First-principles data

Compound	Symmetry	Case	Theory	Remark	Result
Ni6SbSe2	I4mm, no. 107	-	LDA	-	volume per atom 13.2 Å3/atom
IrCoAl2	P4/mmm, no. 123	-	PBE	-	net magnetization 0.07 μ_B/atom
TiSSe	-	2D sheet, keeping the ZrSSe lattice	r2SCAN	doubtful	conduction band minimum below the vacuum level 5.39 eV
perovskite strontium stannate	Pnma, no. 62	-	WC	doubtful: it includes the strain energy of another functional's geometry	formation enthalpy -2.27 eV/atom
MgCd2Zn5Te8	P3m1	-	PBE	-	formation enthalpy -0.50 eV/atom
germanium monosulfide (GeS)	-	2D sheet, +0.75% in-plane biaxial strain	PBE	-	calculated energy gap 1.84 eV
manganese orthotellurate (Mn3TeO6)	R-3, no. 148	-	mBJ	not the ground state	largest local spin magnetic moment μ_spin 4.557 μ_B
Ga2AlAs2Sb	Cm, no. 8	[001] axis strained uniaxially by -2.25%	HSE06	-	calculated energy gap 1.26 eV
Na2H3CO4F	P21/m	+2% biaxial strain in the (010) plane, other dimensions held	r2SCAN	-	calculated lowest direct bandgap 5.805 eV
NbMnCoTl	F-43m	-	PBE	not the ground state; doubtful: it includes the strain energy of another functional's geometry	formation enthalpy 0.36 eV/atom
Hg3Zn3SeTe5	P3m1	+1% biaxial strain in the (0001) plane	WC	-	volume per atom 30.3 Å3/atom
SnSi7C8	P3m1, no. 156	[11-20] axis strained uniaxially by -1.5%	PBE	-	volume per atom 11.1 Å3/atom